{"compound": "gas-phase dissociative electron attachment e⁻ + Ru(dmbd)(CO)3 → Ru(dmbd)(CO)2⁻ + CO", "system": "dmbd: 2,3-dimethylbutadiene", "method": "ωB97M-V//ωB97X-D3(BJ)", "remark": "not checked against measurements", "thermochemical threshold at 0 K [eV]": 0.51}
{"compound": "electron-induced heterolytic cleavage WOBr → WBr⁺ + O⁻ in the gas phase", "method": "PBE0-D3(BJ)//ωB97X-D3(BJ)", "remark": "not checked against measurements", "thermochemical threshold at 0 K [eV]": 13.80}
{"compound": "electron-induced breakup of a free VH₃ molecule into structurally rearranged VH₂⁺, a neutral hydrogen atom and 2 outgoing electrons", "method": "CCSD(T)//ωB97X-D3(BJ)", "remark": "not checked against measurements", "thermochemical threshold at 0 K [eV]": 9.18}
{"compound": "dissociative ionization of gaseous TiF(OH)₃ to TiF(OH)₂⁺ + OH + 2e⁻ by electron impact", "method": "ωB97M-V//ωB97X-D3(BJ)", "remark": "not checked against measurements", "thermochemical threshold at 0 K [eV]": 12.43}
{"compound": "gas-phase electron-impact dissociative ionization Nb(OH)₃ + e⁻ → OH⁺ + Nb(OH)₂ + 2e⁻", "method": "B2GP-PLYP-D3(BJ)//ωB97X-D3(BJ)", "remark": "not checked against measurements; a ground state's spin is unsure", "thermochemical threshold at 0 K [eV]": 17.46}
{"compound": "gas-phase dissociative ionization e⁻ + Si(CH2Ph)F3 → SiF3⁺ + CH2Ph + 2 e⁻", "method": "r²SCAN-D4//ωB97X-D3(BJ)", "remark": "not checked against measurements", "thermochemical threshold at 0 K [eV]": 12.65}
{"compound": "the gas-phase ion-pair formation e⁻ + RhOCl2 → RhOCl⁺ + Cl⁻ + e⁻", "method": "B2GP-PLYP-D3(BJ)//ωB97X-D3(BJ)", "remark": "not checked against measurements; a ground state's spin is unsure; spin-contaminated", "thermochemical threshold at 0 K [eV]": 9.67}
{"compound": "gas-phase ion-pair formation e⁻ + B(tBu)Cl2 → BCl2⁻ + tBu⁺ + e⁻", "method": "B2GP-PLYP-D3(BJ)//ωB97X-D3(BJ)", "remark": "not checked against measurements", "thermochemical threshold at 0 K [eV]": 9.55}
{"compound": "gas-phase dissociative ionization e⁻ + SiMeCl3 → SiMeCl2 + Cl⁺ + 2 e⁻", "method": "PBE0-D3(BJ)//ωB97X-D3(BJ)", "remark": "not checked against measurements", "thermochemical threshold at 0 K [eV]": 17.66}
{"compound": "gas-phase dissociative ionization e⁻ + Ru(dmpd)2 → Ru(dmpd)⁺ + dmpd + 2 e⁻", "system": "dmpd: 2,4-dimethylpentadienyl", "method": "PBE0-D3(BJ)//ωB97X-D3(BJ)", "remark": "not checked against measurements", "thermochemical threshold at 0 K [eV]": 10.14}
{"compound": "the gas-phase dissociative electron attachment e⁻ + ZrClI → ZrCl⁻ + I", "method": "CCSD(T)//ωB97X-D3(BJ)", "remark": "not checked against measurements", "thermochemical threshold at 0 K [eV]": 2.67}
{"compound": "the gas-phase ion-pair formation e⁻ + BMe2(SMe) → BMe2⁺ + SMe⁻ + e⁻", "method": "PBE0-D3(BJ)//ωB97X-D3(BJ)", "remark": "not checked against measurements", "thermochemical threshold at 0 K [eV]": 8.84}